Computed values

When the (110) surface of NbMoPd4 (space group #47) (4.5 Å film) is calculated with DFT-PBEsol, the surface energy per unit area is 2.03 J/m². When YScPd (space group #189) is calculated with hybrid DFT (HSE06), the calculated bandgap is 0.00 eV. We ran r²SCAN+D3(BJ)-ATM on neutral O at an interstitial site (O_{i}) in In6GaN7 (space group #44) (28-atom cell, from the pure elements) and found that its formation enthalpy is 0.35 eV. We ran SCAN on GaSn7Si6Ge10 (space group #1) (far pair) (remark: doubtful) and found that its DOS near EF (about ±0.4 eV) is 0.112 states/eV per atom. When a neutral Nb monovacancy (V_{Nb}) (site 3 of 5) in Nb12Al3Sn (space group #47) (32-atom cell, from the pure elements) is calculated with optB86b-vdW (remark: doubtful: it includes the strain energy of another functional's geometry), the formation enthalpy is 2.31 eV. We ran WC on Li2Cu6ZrTiTe8 (space group F-43m) and found that its volume is 24.8 A^3/atom. When the (010) surface of Sr3Zn3Ga (space group #2) (11.1 Å film) is calculated with MS0, the vacuum work function is 2.36 eV. When Pd5Se2 (space group P-1) is calculated with OFR2, the DOS near EF (about ±0.4 eV) is 0.652 states/eV per atom. We ran DFT (r2SCAN) on a neutral Cs interstitial (Cs_{i}) in Cs2HgF6 (space group #225) (36-atom cell) and found that its DOS near EF (about ±0.4 eV) is 0.554 states/eV per atom. When MgHOF (space group #62) is calculated with hybrid DFT (HSE06), the calculated max. energy gap near EF is 6.839 eV and the calculated HOMO-LUMO gap is 6.839 eV. When CrWCN (space group #156) is calculated with hybrid DFT (HSE06), the DOS near EF (about ±0.4 eV) is 0.401 states/eV per atom. When LaScGa6 (space group #123) is calculated with hybrid DFT (HSE06), the DOS near EF (about ±0.4 eV) is 0.365 states/eV per atom. We ran TASK on a sheet of MoTlOI4 (space group #5) (3 layers) (remark: not the ground state) and found that its ionization energy is 5.66 eV. When K2NaLi3Ni2O4 (space group #21) is calculated with DFT-PBEsol, the formation energy from the elements is -1.18 eV atom⁻¹. We ran hybrid DFT (HSE06) on ZrFe3B2 (space group #191) and found that its net magnetic moment μ is 1.24 μB/atom. When PbSn5Te6 (space group #12) is calculated with DFT (r2SCAN), the smallest interatomic separation is 3.164 Å. We ran DFT (r2SCAN) on a neutral Ti vacancy (site 1 of 2) in Ti6NbMoC4 (space group R3m) (24-atom cell, from the pure elements) and found that its formation enthalpy is 4.17 eV. We ran TPSS on Pd at the Cu position (Pd_{Cu}) in stannite Cu2HgSiTe4 (space group #121) (25% Pd) and found that its calculated HOMO-LUMO gap is 0.000 eV. We ran DFT (r2SCAN) on MgRh2In (space group Fm-3m) and found that its DOS near EF (about ±0.2 eV) is 0.318 states/eV per atom and its mean carrier speed at the Fermi energy is 7.339 10⁵ m/s. When DyMn2Ge2 (space group #139) is calculated with DFT (r2SCAN) (remark: doubtful), the volume is 18.6 A^3/atom. When the (110) surface of NiAu2Sn4 (space group #12) (7.7 Å film) is calculated with GAM, the DOS near EF (about ±0.2 eV) is 0.488 states/eV per atom. When Cd substituting for Ga in La3Ni4Ga2 (space group C2/m) (1 in 6) is calculated with DFT (LDA) (remark: doubtful: it includes the strain energy of another functional's geometry), the substitutional energy is 1.07 eV. We ran DFT (r2SCAN) on a neutral Co antisite on the Al site (Co_{Al}) in CoAl2TeO8 (space group #65) (24-atom cell) and found that its calculated max. energy gap near EF is 0.274 eV. When Gd substituting for Mo in MgMoN2 (space group P63/mmc) (1 in 8) is calculated with HSE12s (remark: doubtful), the net spin magnetization integrated over the cell is 9.778 Bohr magnetons and the maximum spin magnetic moment on a single atom is 7.017 Bohr magnetons. When Hf2NbC3 (space group #139) is calculated with DFT-PBEsol, the elastic constant C33 is 621.4 GPa, the elastic constant C44 is 187.1 GPa, the Poisson's ratio (Hill) is 0.197, the vL (polycrystal) is 6.986 km/s, the polycrystalline shear wave velocity is 4.291 km/s and the θD^el is 619.8 K. We ran HSEsol on the (110) surface of CaLa5 (space group #123) (5.1 Å film) (remark: doubtful: it includes the strain energy of another functional's geometry) and found that its surface energy per unit area is 0.72 J/m². We ran vdW-DF3-opt1 on the (110) surface of CaLa2Pd (space group Pnma) (9.0 Å film) (remark: doubtful: it includes the strain energy of another functional's geometry) and found that its surface energy per unit area is 1.07 J/m². When the (100) surface of InSnBi (space group #107) (7.2 Å film) is calculated with hybrid DFT (HSE06), the calculated bandgap is 0.00 eV. When Sn at the Zn position (Sn_{Zn}) in ordered Mg0.625Zn0.375 (space group #193) (1 in 12) is calculated with TM (remark: doubtful: it includes the strain energy of another functional's geometry), the substitutional energy is -0.19 eV. Experimentally, undoped GeS2 (phase not stated) has a band gap of 3.4 eV. We ran DD-r²SCANH on Si substituting for Ge (site 5 of 6) in GeS2 (space group Pc) (1 in 12) and found that its calculated max. energy gap near EF is 4.203 eV and its calculated HOMO-LUMO gap is 4.203 eV. We ran TASK on neutral H at an interstitial site (H_{i}) in BaPbF6 (space group #166) (24-atom cell) and found that its net spin magnetization integrated over the cell is 1 Bohr magnetons and its maximum spin magnetic moment on a single atom is 0.363 Bohr magnetons. We ran DFT (r2SCAN) on the (110) surface of NaPoSe2 (space group #141) (8.4 Å film) and found that its mean nearest-neighbor separation is 2.853 Å, its film thickness (nucleus to nucleus) is 6.232 Å and its smallest interatomic separation is 2.806 Å.